* amorphous In-Ga-Zn oxide (In:Ga:Zn = 1:3:6), Zn atom (bonded to 4 O; 3.55 Å from the defect) at an O vacancy holding one H (charge +1; as H on metal; the missing O was bonded to 4 Zn; nearest metals Zn at 1.8 Å, Zn at 2.1 Å, Zn at 2.7 Å, Zn at 2.8 Å and Ga at 3.5 Å): r2SCAN (remark: such values missed their lab check; a learned potential made the glass) quadrupole coupling C_Q of ⁶⁷Zn 17.4 MHz, field-gradient asymmetry η 0.40
* amorphous InGaZnO4, In atom (neighbours O at 2.00, 2.13 and 2.15 Å; H at 1.73 Å; nearest metal Zn at 3.29 Å; 1.73 Å from the defect) at an O vacancy with one H 3.5 Å away (charge -1; as H on metal; the missing O was bonded to 3 In and 1 Zn; the metals nearest to the vacant site are Zn at 1.5 Å, Zn at 1.7 Å, Zn at 1.8 Å, Zn at 2.4 Å and Zn at 3.2 Å): HSE06 ΔSCF on r2SCAN geometries (remark: not checked against measurements; a learned potential made the glass; metals trap two of the electrons, and in HSE06 such forms are almost never as stable as charge +1; includes a lasting rearrangement of the glass; without the cell's charged background, about 0.2 eV higher per unit of positive charge) core-level In 3d binding-energy shift (relative to its element's mean in the defect-free film) -0.13 eV
* TaP (I41md), free-standing 1.14 nm thick (001) film, 8 atomic layers, unlike faces with the top one Ta-terminated, with 9 H atoms/nm² adsorbed in an ordered layer on the top face, 300 K, current along the more conductive in-plane <100> axis: RPBE on rescaled r2SCAN geometries (remark: not checked against measurements) ballistic conductance per width (Fermi level shifted by -0.2 eV) 8.52 G₀/nm, ballistic conductance per width (Fermi level shifted by -0.1 eV) 7.95 G₀/nm, ballistic conductance per width (Fermi level shifted by +0.1 eV) 5.67 G₀/nm, ballistic conductance per width (Fermi level shifted by +0.2 eV) 4.58 G₀/nm
* O vacancy holding one H in amorphous In-Si oxide (In:Si = 14:1), Fermi level at Ec, μ referenced to ½E[O2] and ½E[H2]: HISS (remark: a learned potential made the glass; not checked against measurements; some of its traps are shallow in r2SCAN, and may ionise in a larger cell; at some sites another trap is over 1 eV lower) standard deviation over sites of the formation energy (charge -1) 1.1 eV
* As vacancy near the Al2O3/Ga-terminated GaAs(001) interface, 4.7 Å into the GaAs from interface 1, the upper cation-terminated (001) face of GaAs against Al2O3, site bonded to 4 Ga: HSE06 (remark: one site in one model; this method missed its lab check) isotropic Ga-69 hyperfine coupling of the atom with the most spin (charge state 0) 2050.0 MHz
* W at the Σ11 (332)[1-10] symmetric tilt grain boundary in fcc Cu, 0.83 solute atoms per nm²: r2SCAN (remark: this method missed its lab check) segregation energy from its most stable site in bulk Cu (negative if bound) (most stable site) -0.21 eV
* (101)-oriented alpha-cristobalite SiO2 with a silanol number of 4.9 OH/nm2 (all single silanols), reaction OH* + phenol → OPh* + H2O (surface group's replacement), 1.63 nm² supercell: transition-state theory on HSE06-D3(BJ)//r2SCAN+rVV10 (remark: not checked against measurements) log10 of the rate of crossing the barrier in s⁻¹ (from the gas at 1 Torr, per free site, 200 °C) -6.2, log10 of the rate of crossing the barrier in s⁻¹ (from the gas at 1 Torr, per free site, 300 °C) -5.1, log10 of the rate of crossing the barrier in s⁻¹ (from the gas at 1 Torr, per free site, 400 °C) -4.3, log10 of the rate constant of crossing the barrier in s⁻¹ (from the adsorbed state, 100 °C) -8.2, log10 of the rate constant of crossing the barrier in s⁻¹ (from the adsorbed state, 200 °C) -3.9, log10 of the rate constant of crossing the barrier in s⁻¹ (from the adsorbed state, 300 °C) -1.1
* polar o-phase (Pca21) ZrO2 (001) film with 6 layers of metal ions and vacuum on both sides, polar c axis, 1 × 2 in-plane cell, 2 OH⁻/H⁺ pairs (OH⁻ added to the positive face, H⁺ to the negative face), Al_Zr and F_O co-doping at 1 and 1 per 53 Å² cell, dopants at the positive face in its outermost cation layer: r2SCAN+rVV10 (remark: not checked against measurements; sensitive to the arrangement of H; the k-mesh can miss a band edge) ionisation energy (polarization's positive face) 6.74 eV, ionisation energy (polarization's negative face) 5.92 eV, electron affinity (polarization's positive face) 2.52 eV, electron affinity (polarization's negative face) 1.69 eV, calculated band gap (counting any surface states) 4.23 eV
* amorphous Ta2O5 with 4.7 OH groups/nm², surface O atom (bonded to 2 H and Ta; donating an H bond to O; 2.0 Å below the adsorbate-free surface's top heavy atom) beside reacted SiH2Cl2 (split into ClH2Si (on O) and Cl (on Ta)), surface coverage 0.79 nm⁻²: r2SCAN ΔSCF on r2SCAN+rVV10 geometries (remark: its lab check passed, but had no case like this; one small patch, and a learned potential made the glass; the surface is metastable, as it has a lower form; other products may be lower) core-level O 1s binding energy (from the vacuum level of the adsorbate-free surface, calibrated to one measured line) 539.12 eV, core-level O 1s binding-energy shift (relative to the substrate's own line) 3.88 eV, initial-state part of the O 1s shift (relative to the substrate's own line) 1.65 eV, final-state (screening) part of the O 1s shift (relative to the substrate's own line) 2.23 eV
* amorphous InZnO_x (In/Zn = 1/2), In atom (bonded to 5 O; 3.61 Å from the defect) at an O vacancy (charge +2; the missing O was bonded to 2 In and 2 Zn; nearest metals Zn at 2.2 Å, In at 2.5 Å, In at 2.6 Å, Zn at 2.7 Å and Zn at 3.1 Å): r2SCAN (remark: not checked against measurements; a learned potential made the glass; without the cell's charged background, about 0.2 eV higher per unit of positive charge; with the core hole its sign may differ) initial-state In 1s binding-energy shift (relative to its element's mean in the defect-free film) 0.07 eV, initial-state In 1s binding-energy shift (relative to the same atom without the defect) 0.09 eV
* single O atom inserted into amorphous Ru50Ti50, in one cell, at the highest saddle of the easiest endless path, with nearby atoms Ti 1.91, Ti 1.96, Ti 2.04, Ru 2.13 Å away, without zero-point energy: r2SCAN (remark: not checked against measurements; for H in metallic glasses such barriers are mostly above the measured ones; a learned potential made the glass) activation energy of permeation (per atom, from triplet O2 gas) -2.87 eV, activation energy of diffusion 1.63 eV
* wurtzite aluminium nitride, complex formed by Ge at the Al position and Sc at the Al position, charge 0, spin 1/2, about C1 symmetry, nucleus: Al with 4 N at 1.88 to 1.89 Å, 3.17 Å from the atom with the most spin: DD-PBE0 on HSE06 geometries (remark: this charge is never the stable one; the isotropic part lacks core polarization) isotropic ²⁷Al hyperfine coupling a 32.1 MHz, axial ²⁷Al hyperfine coupling b (A∥ = a + 2b) 2.06 MHz
* MFM capacitor at V = 0 (film: Pca21 Hf0.5Zr0.5O2 (001), both electrodes: Mo (110)), 8 cation planes thick, ordered alloy, bcc Mo strained to fit the film, abrupt single-domain model, polarization counted from cubic fluorite, with Sc in place of all the outermost cations and 1/2 O removed for each outermost cation at its top interface, polarized away from the top interface, planes counted from the interface that the polarization points away from: r2SCAN+rVV10 (remark: not checked against measurements) density of states at the Fermi level in cation plane 1 0.045 per eV per cation, density of states at the Fermi level in cation plane 2 0.0037 per eV per cation, density of states at the Fermi level in cation plane 3 0.00038 per eV per cation, density of states at the Fermi level in cation plane 4 2.5e-05 per eV per cation, density of states at the Fermi level in cation plane 5 4.7e-05 per eV per cation, density of states at the Fermi level in cation plane 6 0.00061 per eV per cation
* bare hexagonal La2O3(0001), Cl atom (in Cl2HSi; bonded to Si, and to La of the surface; one of 2 alike) of reacted SiHCl3 (split into Cl2HSi (on La and O) and Cl (on La)), coverage 0.83 per nm²: r2SCAN ΔSCF on r2SCAN+rVV10 geometries (remark: not checked against measurements; other products may be lower; a little less sure, as it converged slowly) core-level Cl 2p3/2 binding-energy shift (relative to Cl bonded to Si in gaseous SiHCl3) -1.87 eV, final-state (screening) part of the Cl 2p3/2 shift (relative to Cl bonded to Si in gaseous SiHCl3) -1.19 eV
* B1 magnesium monoxide, Ag at the Mg position, total magnetic moment 1 μB for q = +2 and 2 μB for q = +1: HISS (remark: this method missed its lab check) transition level above valence band (+2/+1) 0.65 eV, transition level below conduction band (+2/+1) 7.16 eV
* a-In2O3, In atom (bonded to 5 O; 3.39 Å from the defect) at an O vacancy holding one H (charge -1; as H on metal; the missing O was bonded to 3 In; nearest metals In at 1.7 Å, In at 1.9 Å, In at 2.2 Å, In at 3.3 Å and In at 3.7 Å): HSE06 on r2SCAN geometries (remark: such values missed their lab check, which had only other elements; a learned potential made the glass; the structure isn't a minimum in HSE06; it may ionize in a larger cell; metals trap two of the electrons, and in HSE06 such forms are almost never as stable as charge +1; the sign means little, as η is near 1) quadrupole coupling C_Q of ¹¹⁵In -81 MHz